Relaxed structures from a DFT study of a vacancy of Te next to interstitial H in CdTe (F-43m)

They can include metastable forms and reference structures, such as a clean host or a free molecule. Learned potentials proposed many of the starting structures, and made any amorphous part.

A periodic cell (Cd128HTe127, charge +3), relaxed in r2SCAN:
256
Lattice="-13.1149 13.1149 13.1149 13.1149 -13.1149 13.1149 13.1149 13.1149 -13.1149" pbc="T T T"
Te 14.755 11.47 -11.422
Cd 13.092 9.812 -9.803
Cd 9.837 13.114 -9.821
Te 8.206 8.202 -8.204
Te 14.752 8.193 -8.187
Te 11.472 11.476 -8.19
Te 8.199 14.751 -8.191
Cd 6.57 6.578 -6.56
Cd 9.837 9.834 -6.555
Cd 6.561 13.105 -6.561
Te 8.215 4.937 -4.933
Te 14.749 4.917 -4.914
Te 4.924 8.201 -4.922
Te 11.476 8.194 -4.923
Te 8.196 11.471 -4.921
Te 4.932 14.739 -4.907
Te 8.221 18.002 -4.895
Te 4.962 21.26 -4.859
Cd 6.604 3.324 -3.282
Cd 19.655 3.283 -3.265
Cd 16.395 6.548 -3.286
Cd 3.304 6.595 -3.253
Cd 9.848 6.565 -3.278
Cd 6.563 9.837 -3.285
Cd 13.13 9.821 -3.304
Cd 9.822 13.126 -3.305
Cd 6.566 16.37 -3.268
Te 11.471 11.47 -1.679
Te 21.301 1.649 -1.625
Te 4.916 4.908 -1.641
Te 11.465 4.904 -1.646
Te 18.027 4.922 -1.631
Te 1.634 8.201 -1.633
Te 8.19 8.189 -1.641
Te 14.749 8.185 -1.646
Te 4.908 11.458 -1.648
Te 1.649 14.739 -1.624
Te 8.209 14.741 -1.617
Te 4.932 18.015 -1.625
Te 1.697 21.26 -1.594
Cd 9.865 9.822 -0.059
Cd 13.108 13.103 -0.085
Cd 6.601 -0.007 0.044
Cd 19.656 0 0.012
Cd 3.275 3.324 0.047
Cd 9.836 3.266 -0.002
Cd 16.398 3.255 -0.017
Cd 6.559 6.549 0.002
Cd 13.119 6.529 -0.029
Cd -0.004 6.578 0.014
Cd 3.271 9.837 0.007
Cd -0.005 13.105 0.005
Cd 6.528 13.096 -0.029
Cd 3.289 16.37 0.01
Cd 0.02 -0.011 0.091
Cd 0.009 19.615 0.056
Te 14.753 -1.639 1.64
Te -1.645 1.645 1.649
Te 4.913 1.633 1.628
Te 11.469 1.628 1.633
Te 18.029 1.641 1.646
Te 8.191 4.903 1.634
Te 14.739 4.886 1.618
Te -1.647 8.202 1.649
Te 4.916 8.188 1.633
Te 11.452 8.164 1.619
Te 18.035 8.192 1.649
Te 8.179 11.417 1.623
Te 1.635 11.471 1.64
Te -1.634 14.751 1.643
Te 8.203 18.019 1.647
Te 8.214 -1.655 1.657
Te 21.297 -1.625 1.658
Te 1.624 4.937 1.658
Te 4.939 14.741 1.653
Te 1.661 18.002 1.665
Cd 9.416 13.546 2.86
Cd 13.248 9.713 3.091
Cd 16.429 6.462 3.218
Cd 6.558 -3.277 3.291
Cd 13.114 -3.267 3.277
Cd 19.665 -3.279 3.292
Cd 3.298 0.02 3.312
Cd 9.847 -0.003 3.29
Cd 16.395 -0.011 3.276
Cd 13.118 3.243 3.27
Cd -0.002 3.283 3.295
Cd 6.554 3.266 3.279
Cd 19.686 3.263 3.275
Cd 9.833 6.511 3.276
Cd -3.279 6.554 3.278
Cd 3.279 6.565 3.292
Cd 0.002 9.834 3.281
Cd 6.498 9.822 3.308
Cd -3.264 13.114 3.28
Cd 3.252 13.126 3.265
Cd -0.008 16.38 3.294
Cd 6.52 16.432 3.292
Cd -3.28 19.669 3.28
Cd 3.27 19.678 3.289
Te 8.198 -4.915 4.923
Te 14.763 -4.903 4.911
Te 4.92 -1.643 4.923
Te 11.48 -1.641 4.923
Te 18.031 -1.638 4.921
Te 1.634 1.642 4.923
Te 8.189 1.628 4.912
Te 14.755 1.625 4.916
Te -1.645 4.921 4.92
Te 4.91 4.904 4.908
Te 11.468 4.885 4.912
Te 18.05 4.903 4.929
Te 14.739 8.102 4.887
Te 1.633 8.194 4.92
Te 8.176 8.164 4.895
Te -1.634 11.476 4.916
Te 4.878 11.469 4.914
Te -4.909 14.76 4.914
Te 1.637 14.751 4.926
Te -1.638 18.036 4.913
Te 4.904 18.047 4.938
Te 8.174 14.792 4.987
Te 11.714 11.258 5.158
H 12.806 10.639 6.249
Cd 13.106 -6.496 6.549
Cd 16.422 3.229 6.54
Cd -3.247 9.812 6.535
Cd 6.534 -6.52 6.557
Cd 3.273 -3.273 6.558
Cd 9.834 -3.267 6.558
Cd 16.397 -3.27 6.562
Cd 0.002 -0.004 6.557
Cd 6.557 -0.005 6.563
Cd 13.118 -0.01 6.562
Cd 9.826 3.243 6.562
Cd -3.265 3.266 6.55
Cd 3.276 3.275 6.562
Cd 13.13 6.43 6.573
Cd -6.502 6.5 6.568
Cd 0.002 6.549 6.556
Cd 6.528 6.529 6.562
Cd 3.253 9.82 6.574
Cd -6.468 13.104 6.578
Cd -0.001 13.111 6.56
Cd 6.472 13.103 6.551
Cd -3.264 16.398 6.556
Cd 3.261 16.395 6.562
Cd -0.002 19.664 6.56
Cd 9.648 9.713 6.691
Te 8.155 -8.149 8.229
Te 14.753 -8.139 8.197
Te 4.904 -4.904 8.206
Te 11.468 -4.903 8.206
Te 1.639 -1.637 8.194
Te 8.196 -1.639 8.196
Te 14.756 -1.642 8.199
Te -1.633 1.636 8.196
Te 4.912 1.632 8.192
Te 11.473 1.625 8.198
Te 14.763 4.846 8.206
Te 1.642 4.917 8.193
Te 8.174 4.886 8.182
Te 11.443 8.102 8.182
Te -1.631 8.193 8.196
Te 4.911 8.185 8.193
Te -4.865 11.47 8.198
Te 1.636 11.478 8.198
Te 8.122 11.476 8.213
Te -1.635 14.757 8.193
Te 4.908 14.764 8.206
Te 11.389 14.832 8.286
Cd 13.139 -9.73 9.846
Cd 6.563 -3.277 9.829
Cd 13.118 -3.27 9.84
Cd 3.279 -0.005 9.827
Cd 9.832 -0.01 9.839
Cd 16.389 -0.005 9.833
Cd 0.004 3.28 9.819
Cd 6.54 3.255 9.841
Cd 3.27 6.548 9.838
Cd 16.385 6.462 9.828
Cd -3.269 6.563 9.829
Cd -6.473 9.847 9.827
Cd -0.001 9.841 9.832
Cd 3.269 13.109 9.837
Cd 0.003 16.389 9.834
Cd 9.833 -6.527 9.851
Cd 13.097 3.229 9.866
Cd 9.775 6.462 9.873
Cd 6.503 9.798 9.88
Cd -3.247 13.135 9.856
Cd 9.738 13.077 9.857
Cd 12.686 9.39 10.29
Cd -9.408 13.539 10.265
Te 14.702 -11.439 11.512
Te 11.463 -8.178 11.492
Te 8.188 -4.907 11.487
Te 4.927 -1.633 11.466
Te 11.477 -1.638 11.475
Te 1.648 1.649 11.466
Te 8.202 1.641 11.472
Te -1.62 4.932 11.463
Te 4.926 4.922 11.47
Te 11.486 4.903 11.493
Te -4.909 8.185 11.487
Te 1.648 8.211 11.462
Te 8.206 8.192 11.478
Te -8.161 11.421 11.512
Te -1.635 11.472 11.479
Te 4.908 11.482 11.486
Te 11.444 11.52 11.519
Te -4.93 14.748 11.471
Te 1.634 14.746 11.47
Cd 9.835 -9.83 13.128
Cd 6.564 -6.563 13.113
Cd 3.322 -3.317 13.061
Cd 9.849 -3.279 13.109
Cd 6.569 0 13.1
Cd -3.267 3.317 13.078
Cd 3.291 3.283 13.098
Cd 9.832 3.263 13.129
Cd -6.551 6.548 13.123
Cd -0.002 6.595 13.092
Cd 6.555 6.552 13.122
Cd -3.267 9.838 13.116
Cd 3.271 9.838 13.122
Cd 0.005 13.11 13.116
Cd -9.846 9.847 13.2
Cd 9.79 9.832 13.169
Te 1.654 -1.639 14.68
Te 8.215 -1.625 14.74
Te 4.932 1.649 14.745
Te -1.571 1.677 14.733
Te 1.671 4.966 14.713
Te 4.929 8.208 14.746
Te 11.481 8.192 14.746
Te 8.195 -8.197 14.758
Te 8.2 4.918 14.753
Te -8.186 8.185 14.764
Te -1.635 8.2 14.756
Cd 6.611 -3.283 16.348
Cd 3.299 -0.037 16.296
Cd 6.57 3.285 16.393
Cd 0.029 3.408 16.359
Cd -3.294 6.582 16.379
Cd 3.293 6.588 16.391
Te 1.728 1.718 17.947
Te 8.187 -4.923 18.039
Te 4.96 -1.595 18.002
Te -1.638 4.946 18.035
Te 4.934 4.936 18.021
Cd 3.732 -3.725 19.245
Cd -0.42 0.659 19.253
Cd -3.314 3.408 19.702
Cd 3.288 3.385 19.697
Te 4.953 1.676 21.26

A periodic cell (Cd128HTe127, charge +1), relaxed in r2SCAN:
256
Lattice="-13.1149 13.1149 13.1149 13.1149 -13.1149 13.1149 13.1149 13.1149 -13.1149" pbc="T T T"
Cd 13.111 13.116 -13.105
Te 11.468 14.755 -11.47
Cd 9.842 13.103 -9.835
Te 14.754 8.194 -8.196
Te 11.473 11.462 -8.198
Te 8.203 14.754 -8.197
Cd 9.832 9.822 -6.562
Cd 6.59 13.086 -6.59
Cd 13.114 13.111 -6.57
Cd 16.397 9.822 -6.55
Te 14.758 4.921 -4.916
Te 21.3 4.905 -4.901
Te 4.941 8.139 -4.894
Te 11.474 8.192 -4.918
Te 8.194 11.463 -4.915
Te 4.946 14.705 -4.89
Te 11.472 14.748 -4.928
Te 8.185 18.034 -4.924
Cd 13.113 3.288 -3.286
Cd 19.666 3.267 -3.255
Cd 3.268 6.525 -3.263
Cd 16.404 6.542 -3.268
Cd 9.837 6.555 -3.278
Cd 6.557 9.818 -3.278
Cd 13.111 9.849 -3.297
Cd 9.84 13.11 -3.286
Cd 3.245 13.086 -3.245
Cd 6.588 16.389 -3.247
Cd 3.273 19.727 -3.235
Te 14.773 8.224 -1.659
Te 1.634 1.64 -1.628
Te 4.921 4.903 -1.624
Te 11.481 4.919 -1.628
Te 18.015 4.89 -1.601
Te 8.201 8.191 -1.634
Te 4.92 11.463 -1.641
Te 11.476 11.474 -1.642
Te 8.207 14.74 -1.629
Te 1.638 14.754 -1.632
Te 4.911 18.034 -1.65
Te 1.619 21.339 -1.618
Te 21.222 1.615 -1.55
Cd 6.553 -0.005 0.009
Cd 16.42 3.199 0.029
Cd 3.276 3.27 0.014
Cd 9.805 3.274 -0.03
Cd 22.928 3.267 0.007
Cd 19.674 6.549 -0.001
Cd 6.558 6.555 0.002
Cd 13.119 6.612 -0.042
Cd 3.273 9.822 -0.003
Cd 9.832 9.843 -0.003
Cd 0 13.102 0.007
Cd 6.549 13.11 0.004
Cd 3.279 16.402 0.008
Cd 6.556 19.67 0
Cd 19.536 0.017 0.136
Te 11.447 1.59 1.612
Te 1.636 4.922 1.638
Te 8.207 4.919 1.646
Te 14.801 4.971 1.606
Te 4.917 8.192 1.639
Te 11.477 8.204 1.642
Te 1.637 11.462 1.638
Te 8.193 11.474 1.641
Te 4.907 14.748 1.637
Te 11.474 14.749 1.639
Te -1.635 14.755 1.632
Te 1.635 18.036 1.638
Te 8.182 18.018 1.636
Te 4.919 21.307 1.64
Te 14.722 -1.652 1.672
Te 1.634 -1.636 1.651
Te 21.283 -1.632 1.656
Te 4.92 1.633 1.651
Te 21.274 4.89 1.657
Te 17.806 1.54 1.867
Cd 12.71 3.695 2.876
Cd 3.278 -0.004 3.293
Cd 9.803 -0.029 3.312
Cd 19.643 3.199 3.252
Cd -0.001 3.28 3.276
Cd 6.55 3.287 3.278
Cd 3.276 6.556 3.28
Cd 9.793 6.612 3.284
Cd 16.374 6.648 3.298
Cd -0.008 9.822 3.276
Cd 6.538 9.848 3.275
Cd 13.093 9.888 3.258
Cd -3.27 13.116 3.275
Cd 3.265 13.111 3.279
Cd 9.822 13.125 3.279
Cd -0.004 16.395 3.279
Cd 6.544 16.385 3.282
Cd 3.278 19.671 3.282
Cd -0.004 22.937 3.272
Cd 16.054 -0.071 3.619
Te 8.212 -4.918 4.924
Te 4.919 -1.653 4.921
Te 11.507 -1.653 4.886
H 14.754 0.55 4.919
Te 1.639 1.645 4.919
Te 8.189 1.639 4.919
Te -1.641 4.921 4.915
Te 4.919 4.921 4.923
Te 18.067 4.971 4.871
Te -4.898 8.224 4.899
Te 1.639 8.194 4.919
Te 8.176 8.224 4.938
Te 14.754 8.274 4.919
Te -1.629 11.479 4.914
Te 4.907 11.479 4.923
Te 11.462 11.493 4.927
Te -4.908 14.755 4.913
Te 1.639 14.76 4.919
Te 8.186 14.755 4.924
Te -1.642 18.037 4.916
Te 4.92 18.037 4.921
Te 18 -1.653 4.951
Te 11.441 4.971 4.966
Cd 13.454 -0.071 6.219
Cd 13.134 6.648 6.539
Cd -6.542 19.64 6.548
Cd 6.566 -6.559 6.563
Cd 16.429 -3.351 6.594
Cd 9.861 -3.279 6.56
Cd 6.55 -0.012 6.558
Cd 9.864 3.198 6.585
Cd -3.272 3.288 6.559
Cd 3.278 3.28 6.562
Cd 6.567 6.542 6.569
Cd -6.515 6.612 6.553
Cd 0.002 6.556 6.557
Cd -3.26 9.849 6.562
Cd 3.285 9.822 6.562
Cd 9.826 9.862 6.574
Cd -6.544 13.125 6.558
Cd 0.013 13.111 6.558
Cd 6.547 13.116 6.562
Cd -3.266 16.385 6.555
Cd 3.282 16.395 6.558
Cd 9.828 16.384 6.573
Cd 0 19.671 6.555
Cd 16.797 3.695 6.962
Te 11.702 1.54 7.971
Te 4.928 -4.925 8.209
Te 11.48 -4.936 8.192
Te 14.786 -1.653 8.165
Te 1.643 -1.636 8.187
Te 8.224 -1.632 8.181
Te 4.925 1.64 8.192
Te 1.642 4.922 8.2
Te 8.234 4.89 8.18
Te 14.706 4.971 8.232
Te -1.639 8.192 8.198
Te 4.929 8.19 8.208
Te 11.466 8.211 8.206
Te -4.915 11.475 8.197
Te 1.641 11.462 8.199
Te 8.18 11.487 8.218
Te -8.197 14.749 8.198
Te -1.629 14.748 8.2
Te 11.44 14.74 8.232
Te 4.912 14.755 8.205
Te -4.904 18.018 8.201
Cd 9.971 0.017 9.702
Cd 13.1 -9.846 9.844
Cd 9.834 -6.568 9.838
Cd 6.578 -3.273 9.828
Cd 13.112 -3.279 9.811
Cd 3.282 0.001 9.827
Cd 13.087 3.199 9.808
Cd 0.002 3.27 9.823
Cd 6.58 3.267 9.831
Cd 9.834 6.549 9.839
Cd -3.28 6.555 9.835
Cd 3.283 6.556 9.846
Cd -6.554 9.843 9.84
Cd 0.005 9.823 9.84
Cd 13.099 9.862 9.847
Cd -3.271 13.11 9.833
Cd 3.278 13.103 9.83
Cd -6.564 16.394 9.831
Cd 6.548 9.842 9.858
Cd -9.837 13.125 9.85
Cd 9.776 13.131 9.896
Te 11.491 -1.632 11.449
Te 8.285 1.615 11.387
Te 11.492 4.89 11.438
Te 11.459 -8.21 11.487
Te 8.196 -4.925 11.476
Te 14.748 -4.918 11.46
Te 4.938 -1.628 11.459
Te 1.644 1.64 11.466
Te -1.644 4.903 11.461
Te 4.934 4.905 11.465
Te -4.924 8.191 11.471
Te 1.645 8.197 11.492
Te 8.196 8.19 11.476
Te -8.198 11.475 11.48
Te -1.642 11.463 11.478
Te 4.902 11.483 11.504
Te 11.454 11.486 11.493
Te -4.929 14.74 11.466
Te 1.64 14.754 11.469
Cd 13.11 -6.559 13.106
Cd 3.294 -3.253 13.105
Cd 9.844 -3.273 13.094
Cd -0.001 0.01 13.102
Cd 6.616 0.016 13.056
Cd -3.273 3.279 13.121
Cd 3.293 3.269 13.108
Cd 9.842 3.267 13.093
Cd 0.009 6.525 13.1
Cd 6.558 6.547 13.114
Cd 13.103 6.542 13.106
Cd -9.833 9.849 13.134
Cd -3.279 9.818 13.116
Cd 3.281 9.835 13.141
Cd 9.814 9.842 13.124
Cd 0.033 13.086 13.083
Te 4.926 -4.904 14.746
Te 11.464 -4.925 14.744
Te 1.647 -1.622 14.742
Te 8.213 -1.628 14.734
Te 4.953 1.625 14.72
Te 8.207 4.905 14.739
Te -1.663 8.139 14.732
Te 11.464 8.19 14.744
Te 1.646 4.898 14.75
Te 4.912 8.179 14.76
Te -4.917 11.463 14.753
Cd 9.826 -6.573 16.383
Cd 6.567 -3.253 16.379
Cd 3.294 0.018 16.378
Cd 0 3.27 16.394
Cd 6.565 3.269 16.379
Cd -3.295 6.525 16.404
Cd 3.272 6.537 16.4
Cd 9.827 6.556 16.39
Cd -6.554 9.822 16.4
Cd -0.036 9.764 16.358
Cd 6.532 9.835 16.392
Te 4.93 -1.622 18.025
Te 1.639 1.631 18.033
Te -1.645 4.898 18.04
Te 4.922 4.898 18.027
Te 1.639 8.186 18.033
Te 8.18 8.196 18.028
Cd 3.3 -3.227 19.695
Cd -0.016 0.018 19.689
Cd 3.278 3.27 19.672
Cd 0.006 6.537 19.666
Te 4.916 -4.911 21.31
Te 1.63 -1.622 21.325
Te 1.632 4.898 21.317

A periodic cell (Cd128HTe127, charge -1), relaxed in r2SCAN:
256
Lattice="-13.1149 13.1149 13.1149 13.1149 -13.1149 13.1149 13.1149 13.1149 -13.1149" pbc="T T T"
Te 8.226 8.223 -8.219
Te 11.5 11.478 -8.221
Te 8.218 14.732 -8.219
Cd 6.58 6.606 -6.565
Cd 16.38 9.83 -6.569
Cd 9.865 9.851 -6.568
Cd 6.572 13.105 -6.571
Cd 9.84 16.383 -6.565
Te 8.197 4.946 -4.92
Te 14.754 4.918 -4.918
Te 4.93 8.229 -4.915
Te 11.487 8.2 -4.919
Te 18.02 8.2 -4.917
Te 8.218 11.477 -4.919
Te 4.925 14.728 -4.923
Te 8.193 18.007 -4.919
Cd 6.551 3.308 -3.279
Cd 13.105 3.288 -3.273
Cd 19.704 3.271 -3.272
Cd 16.398 6.548 -3.267
Cd 9.844 6.571 -3.269
Cd 13.127 9.83 -3.266
Cd 6.577 9.852 -3.263
Cd 3.295 13.1 -3.261
Cd 9.864 13.103 -3.268
Cd 6.573 16.353 -3.273
Cd 3.318 19.644 -3.239
Te 11.47 4.925 -1.621
Te 18.051 4.912 -1.632
Te 4.916 4.954 -1.641
Te 1.642 8.229 -1.627
Te 8.22 8.22 -1.616
Te 14.755 8.184 -1.622
Te 4.957 11.489 -1.6
Te 11.5 11.473 -1.616
Te 1.634 14.728 -1.632
Te 8.222 14.73 -1.619
Te 4.938 17.971 -1.619
Cd 3.243 22.957 -0.117
Cd 3.278 3.308 -0.006
Cd 9.811 3.267 -0.009
Cd 16.401 3.268 -0.004
Cd -0.008 6.606 0.023
Cd 6.564 6.578 0.007
Cd 13.109 6.564 0.04
Cd 9.864 9.844 0.047
Cd 16.372 9.832 0.04
Cd 3.294 9.852 0.021
Cd -0.014 13.105 0.016
Cd 3.283 16.353 0.017
Cd 6.546 19.668 -0.011
Cd 6.627 13.094 0.07
Te 4.902 1.634 1.605
Te 11.455 1.615 1.613
Te 18.054 1.617 1.617
Te 24.613 1.614 1.588
Te 1.637 4.946 1.64
Te 8.195 4.924 1.639
Te 14.754 4.892 1.642
Te 21.307 4.914 1.644
Te 1.638 18.007 1.637
Te 4.888 21.339 1.58
Te -1.663 8.223 1.669
Te 4.941 8.22 1.664
Te 11.505 8.224 1.699
Te 18.014 8.2 1.682
Te 1.638 11.477 1.661
Te 8.299 11.503 1.743
Te -1.662 14.731 1.662
Te 4.937 14.73 1.666
Cd 3.252 -0.002 3.243
Cd 9.766 -0.021 3.209
Cd 22.968 -0.013 3.235
Cd -0.007 3.271 3.246
Cd 3.283 19.679 3.239
Cd 0.021 22.947 3.239
Cd 16.406 -0.01 3.263
Cd 13.109 3.238 3.262
Cd 6.547 3.267 3.254
Cd 19.672 3.261 3.279
Cd 16.373 6.543 3.308
Cd 3.287 6.571 3.288
Cd 9.847 6.553 3.29
Cd 6.603 9.844 3.307
Cd -0.012 9.851 3.309
Cd 3.289 13.103 3.308
Cd -0.008 16.382 3.283
Cd 6.582 16.382 3.289
Cd 13.149 9.842 3.396
Cd 10.005 13.079 3.449
Te 8.172 -4.895 4.895
Te 14.751 -4.886 4.906
Te 18.074 -1.651 4.876
Te 4.892 -1.642 4.895
Te 11.435 -1.626 4.879
Te 8.17 1.615 4.899
Te 14.759 1.613 4.911
Te 1.641 1.651 4.904
Te -1.647 4.912 4.9
Te 4.936 4.925 4.914
Te 11.455 4.856 4.898
Te 18.031 4.883 4.92
Te 1.638 8.2 4.93
Te 8.256 8.224 4.948
Te -1.665 11.478 4.944
Te 4.94 11.473 4.944
Te 8.231 14.749 4.934
Te 1.639 14.751 4.93
Te -1.659 18.027 4.912
Te 4.922 18.04 4.9
Te 1.637 21.299 4.901
Te 14.777 8.167 4.97
Te 11.724 11.573 5.167
Cd 6.548 -6.544 6.548
Cd 9.815 -3.263 6.542
Cd 16.411 -3.255 6.539
Cd 0.009 0.003 6.546
Cd 6.528 -0.012 6.547
Cd 13.097 -0.015 6.54
Cd 3.283 3.288 6.548
Cd 13.075 6.529 6.518
Cd -0.005 19.663 6.545
Cd 13.12 -6.524 6.563
Cd 9.819 3.238 6.553
Cd 16.378 3.268 6.573
Cd -0.013 6.548 6.553
Cd 19.643 6.543 6.577
Cd 6.597 6.564 6.553
Cd -3.319 9.832 6.579
Cd 3.29 9.83 6.57
Cd 9.953 9.842 6.593
Cd -0.012 13.118 6.568
Cd 6.592 13.113 6.584
Cd -3.312 16.385 6.551
Cd 3.288 16.403 6.552
Cd 15.732 9.819 7.219
Te 8.195 -8.169 8.198
Te 14.754 -8.165 8.197
Te 11.463 -4.886 8.194
Te 1.639 -1.64 8.197
Te 8.174 -1.638 8.198
Te 14.754 -1.638 8.197
Te -1.628 1.637 8.197
Te 4.906 1.637 8.197
Te 11.467 1.613 8.202
Te 1.639 4.918 8.197
Te 8.199 4.892 8.198
Te 14.754 4.913 8.197
Te -1.657 8.184 8.195
Te 4.935 8.184 8.199
Te 11.526 8.167 8.221
Te 17.981 8.167 8.173
Te -4.969 11.476 8.194
Te 1.639 11.475 8.197
Te 8.246 11.476 8.2
Te -1.655 14.765 8.199
Te 4.932 14.766 8.195
Cd 13.774 9.821 9.177
Cd 9.813 -6.509 9.844
Cd 16.387 -6.524 9.831
Cd 6.527 -3.264 9.847
Cd 3.268 0.003 9.848
Cd 9.82 -0.01 9.85
Cd -0.006 3.288 9.846
Cd 6.552 3.268 9.844
Cd 13.129 3.268 9.822
Cd 3.29 6.548 9.841
Cd 9.864 6.543 9.817
Cd -3.319 6.564 9.841
Cd -6.675 9.842 9.801
Cd -0.013 9.83 9.824
Cd 6.596 9.832 9.815
Cd -3.315 13.113 9.81
Cd 3.289 13.118 9.826
Cd 13.08 -9.759 9.87
Cd 13.096 -3.255 9.854
Cd 9.941 13.041 9.885
Te 11.767 11.327 11.184
Te -8.446 11.573 11.227
Te -4.978 8.224 11.446
Te 14.73 8.167 11.425
Te 14.708 -11.414 11.489
Te 11.446 -8.127 11.504
Te 8.166 -4.892 11.498
Te 11.433 -1.651 11.518
Te 4.892 -1.637 11.5
Te 8.174 1.617 11.498
Te 1.636 1.651 11.49
Te -1.658 4.925 11.48
Te 4.924 4.912 11.494
Te 11.476 4.883 11.475
Te 1.64 8.2 11.463
Te 8.239 8.2 11.457
Te -1.663 11.473 11.45
Te 4.942 11.478 11.45
Te -4.953 14.749 11.46
Te 8.248 14.729 11.453
Te 1.639 14.752 11.464
Cd 10.031 9.88 12.92
Cd -6.727 13.08 12.946
Cd 13.065 13.042 13.009
Cd 9.837 -9.834 13.114
Cd 6.541 -6.541 13.147
Cd -3.27 3.267 13.14
Cd 3.284 3.27 13.148
Cd 9.836 3.261 13.115
Cd 13.134 6.542 13.086
Cd -0.01 6.571 13.106
Cd 6.589 6.574 13.099
Cd -3.325 9.844 13.087
Cd 3.289 9.851 13.085
Cd -0.011 13.103 13.086
Cd 6.6 13.102 13.098
Cd 9.761 -3.254 13.189
Cd 0.026 -0.002 13.151
Cd 6.54 -0.013 13.158
Te 8.307 11.441 14.643
Te -1.663 8.22 14.73
Te 4.94 8.223 14.725
Te 11.494 8.2 14.712
Te -11.479 11.476 14.704
Te -5.021 11.503 14.652
Te 1.639 11.477 14.733
Te 1.641 -1.639 14.804
Te -1.624 1.634 14.789
Te 4.894 1.614 14.806
Te -4.918 4.924 14.755
Te 1.64 4.946 14.753
Te 8.2 4.914 14.75
Te 8.085 -1.674 14.865
Cd -6.586 9.844 16.348
Cd 6.631 9.861 16.319
Cd 9.803 -6.541 16.41
Cd 9.792 -0.013 16.411
Cd 0 3.308 16.4
Cd 6.555 3.281 16.395
Cd -3.286 6.578 16.387
Cd 3.285 6.606 16.371
Cd 9.851 6.574 16.361
Cd -0.017 9.852 16.373
Cd 3.328 -0.074 16.5
Cd 6.362 -3.235 16.589
Te 1.684 1.701 18.02
Te -1.638 4.954 18.035
Te 4.946 4.988 18.004
Te 8.154 -4.914 18.052
Te 8.145 1.614 18.056
Te 4.625 -1.789 18.326
Cd 6.451 -0.073 19.623
Cd 3.312 3.356 19.639
Cd -3.273 3.308 19.673
Cd 0.316 0.189 19.988
H 1.639 -0.149 21.312
Te 4.931 1.701 21.266
Te -1.653 1.701 21.357
Cd 2.963 0.189 22.635
